When an O atom (neighbours Zn at 1.90 Å (which has 3 O), Ga at 1.94 Å (4 O), Zn at 1.98 Å (4 O), In at 2.48 Å (6 O)) in low-density amorphous InGaZnO4 (4.75 g/cm³) (quenched, defect-free, sample ID 2) is calculated with r2SCAN ΔSCF (remark: not checked against measurements; a learned potential made the glass), the EB(O 1s) − ⟨EB(O 1s, defect-free film)⟩ is 0.48 eV.